Simulation summary

Formula & Symmetry & System & Method & Remark & Result \\
\hline
gaseous GeClBr3 & - & name: tribromochlorogermane & ωB97M-V//ωB97X-D3(BJ) & - & Br 4p contribution to the orbital occupied by the extra electron at the optimized anion geometry 54 %; Ge 4s contribution to the orbital occupied by the extra electron at the optimized anion geometry 30 %; Ge 4p contribution to the orbital occupied by the extra electron at the optimized anion geometry 7 %; Cl 3p contribution to the orbital occupied by the extra electron at the optimized anion geometry 6 %; root-mean-square orbital radius r$_{rms}$ of the excess electron (relaxed anion) 2.5 angstrom \\
HfO$_{2}$:Zr in the polar orthorhombic phase at 25% cation substitution, the dopants filling adjacent (100) cation planes in turn & - & no external stress, supercell composition Hf$_{24}$Zr$_{8}$O$_{64}$ & r2SCAN+rVV10 & - & unit-cell dimension a 5.241 angstrom; b-axis length 5.029 angstrom; c-axis lattice parameter 5.053 angstrom \\
AlN & P63mc & cleavage through a sheet of Y on Al sites in the (10-10) plane, wurtzite structure, 1.62 Y per nm² or 1 per 4 primitive cells of the plane, neutral cell, cut between atomic planes 1.79 Å apart, with Al and N outermost on both sides & r²SCAN & on a k-mesh that may miss the band edges & calculated band gap at a rigid opening of 0.25 Å 4.50 eV; calculated band gap at a rigid opening of 0.45 Å 4.16 eV; calculated band gap at a rigid opening of 0.65 Å 3.76 eV; calculated band gap at a rigid opening of 0.9 Å 3.20 eV; calculated band gap at a rigid opening of 1.4 Å 2.32 eV; calculated band gap at a rigid opening of 2.2 Å 1.64 eV \\
wurtzite Al$_{0.67}$Sc$_{0.33}$N alloyed with Lu at 2.08% of the cation sites & - & relaxed lattice parameters and positions (zero stress), one Al$_{31}$Sc$_{16}$LuN$_{48}$ SQS, no configurational averaging & r2SCAN+rVV10 & - & effective coordination number of nitrogen 3.8; mean bond distance of N to its bonded neighbours 1.952 angstrom \\
AlMe3 adsorbed on bare Nb(110) & - & coverage 0.81 per nm², intact & vdW-DF2 & the same calculation in r2SCAN+rVV10 missed its lab check; at best metastable, as a reacted form is lower in r2SCAN+rVV10 & ΔE$_{ads}$ relative to ½ Al2(CH3)6(g) -0.59 eV \\
cubic BAs & - & F in an interstitial position ($\mathrm{F_{i}}$) & DD-RSH-CAM & a lower state may be missing; this method missed its lab check & most positive stable charge 1 e; minimum stable charge state -1 e \\
Al$_{2}$O$_{3}$(0001) (α phase, clean surface) & - & surface Al atom (bonded to 6 O; 0.7 Å below the adsorbate-free surface's top heavy atom) beside the adsorbed product of the step SiMe3(NMe2) → SiMe3* + NMe2*, surface coverage 0.73 nm⁻² & HSE06 ΔSCF on r2SCAN+rVV10 geometries & its lab check passed, but had no case like this; its calibration, in a metal, may not carry over; the product may have lower forms & binding energy E$_{b}$ of the aluminum 2p3/2 level with respect to the vacuum level of the surface without adsorbates (calibrated to one measured line) 78.46 eV \\
O at the Σ11 (113)[1-10] STGB in fcc Rh & - & interstitial site, solute coverage 8.35 atoms/nm² & LAK + Landauer transport & the same calculation in r2SCAN missed its lab check on pure metals' clean boundaries & segregation-induced change in GB specific resistance 0.306 fΩ m²; specific resistance 0.492 fΩ m²; average reflection probability R 53.9 %; area-normalized Landauer conductance 1.097 ×10¹⁵ S/m² \\
CuAl$_{2}$ & No. 140 & Ru incorporated on the Al sublattice ($\mathrm{Ru_{Al}}$) & r²SCAN & - & defect relaxation volume (192-site supercell) -5.5 Å^3; shortest defect–Al distance 2.45 angstrom; Δr(Ru), displacement of the defect atom from the site centre 0.31 angstrom; Q$_{Bader}$(Ru), defect atom -1.57 e \\
ZrO2 & P42/nmc & interstitial K & r2SCAN with HSE06 band edges & a lower state may be missing; the carriers may be the host's own; a further charge may be stable & most positive stable charge 1 e; minimum stable charge state 0.00 e \\
perovskite CaTiO3 with 1 Y for Ti and 1 F for O in 8 formula units & - & lowest arrangement found, stress-free, space group P1 & HSE06 on r2SCAN+rVV10 geometries & not checked against measurements & calculated E$_{g}$ 4.1 eV \\
RuAl & No. 221 & W randomly substituted for Al, defect-to-lattice-site ratio 2.8:100, corresponding to 6% of the aluminum positions & GGA-PBEsol & - & Fermi-level DOS per atom 0.74 states/(eV atom) \\